Calculated properties

According to r2SCAN, the nickel ruthenium sulfide NiRuS$_{4}$ [P2$_{1}$/c] has a largest atomic moment of 1.24 μB, a magnetisation of 0.00 T and a lead of parallel spins over the best other order of -68 meV per magnetic atom.

According to r2SCAN, the (011) face of MnCo$_{5}$Ga$_{6}$ intermetallic [Immm] has a work function of 3.89 eV.

According to G0W0 with spin-orbit coupling, Ca4HfN4 [P-1] has a calculated band gap of 2.31 eV.

At the r2SCAN level, the calcium lutetium sulfide CaLu$_{2}$S$_{4}$ [Pnma] shows a formation energy of -2.38 eV/atom.

According to HSE06, ordered Ag$_{2}$Ga$_{0.125}$Al$_{0.875}$BO$_{4}$ [I$\bar{4}$] has a magnetic moment of 0.00 μB/atom.

At the r2SCAN level, a neutral N-site vacancy (VN) in scandium niobium nitride Sc$_{5}$NbN$_{6}$ [C2/m] shows a change of the net moment by a vacancy of 0.00 μB.

According to r2SCAN, the yttrium tungsten oxide Y$_{6}$WO$_{12}$ [R$\bar{3}$] has a depth of the self-trapped electron's level of 1.84 eV, an electron self-trapping energy of 0.87 eV and a depth of the level of an electron self-trapped on Y of 0.00 eV.

At the r2SCAN level, the silver scandium sulfide AgSc$_{5}$S$_{8}$ [C2/m] shows a shear modulus of 41 GPa and a Young's modulus of 102 GPa.

According to DD-r2SCANH with spin-orbit coupling, PtK$_{2}$As$_{2}$Se$_{6}$ [P$\bar{3}$] has an excess of the least direct gap over the band gap by DD-r2SCANH of 0.43 eV.

At the r2SCAN level, the barium bismuth hafnium oxide BaBiHf$_{7}$O$_{16}$ [P1] shows a volume of 12.9 Å³/atom.

At the r2SCAN level, BaMg2(PO4)2 [P-3] shows a calculated least direct gap of 5.49 eV.

At the HSE06 level, Ba$_{2}$CaB$_{2}$O$_{6}$ [C2/m] shows a calculated band gap of 5.84 eV.

At the LDA level, the (131) face of hafnium nickel silicide Hf$_{3}$Ni$_{2}$Si$_{3}$ [Cmcm] (treated as non-magnetic) shows a surface energy of 2.37 J/m2.

At the r2SCAN level, the lanthanum platinum germanide LaPt$_{5}$Ge$_{3}$ [Cmcm] shows a formation energy of -0.73 eV/atom.

At the r2SCAN level, WBe8Ge7As16 [I-4] shows a formation energy of -0.16 eV/atom.

At the r2SCAN level, the (10$\bar{1}$0) face of platinum boride Pt$_{3}$B [P6$_{3}$22] shows a work function of 5.38 eV.